We ran HSE06+D3(BJ) on C₄H₉N₇ (P2₁/m, No. 11) (at 6 GPa) and found that its computed smallest valence-to-conduction band gap at the same k-point is 5.918 eV.

When post-perovskite MgSiO₃ (-3% biaxial strain in the (001) plane) is calculated with DD-r2SCANH, the computed smallest valence-to-conduction band gap at the same k-point is 9.612 eV and the optical transition energy (median) is 18.31 eV. Experiment gives unstrained MgSiO3 (enstatite, Pbca) a band gap of 8.8 eV (300 K, normal-incidence specular reflectance).

We ran PBEsol on 2H-AlN (+3% shear strain between [1-100] and [11-20]) and found that its computed smallest valence-to-conduction band gap at the same k-point is 4.106 eV. In experiments on unstrained AlN (2H, P63mc), the band gap is 6.2 eV (300 K).

We ran evGW@r2SCAN on In₂Ga₄SeS₅ (Cm, No. 8) (+5.4% shear strain between [010] and [100]) and found that its computed smallest valence-to-conduction band gap at the same k-point is 2.471 eV.

When CdCN₂ (R3̄m, No. 166) (-2.4% biaxial strain in the (0001) plane, other dimensions held) is calculated with HSE06, the computed smallest valence-to-conduction band gap at the same k-point is 3.847 eV, the strain energy is 9.630 meV atom⁻¹ and the average in-plane stress (σxx + σyy)/2 (tensile > 0) is -4.774 GPa.

We ran DSH on C₂H₈N₂ (P2₁/c, No. 14) (at 3 GPa) and found that its computed smallest valence-to-conduction band gap at the same k-point is 8.200 eV.

We ran HSE06 on In₃AlAs₂Sb₂ (P4̄m2, No. 115) and found that its computed smallest valence-to-conduction band gap at the same k-point is 0.549 eV.

We ran PBEsol on SiGeO₄ (Cmmm, No. 65) and found that its computed smallest valence-to-conduction band gap at the same k-point is 3.040 eV.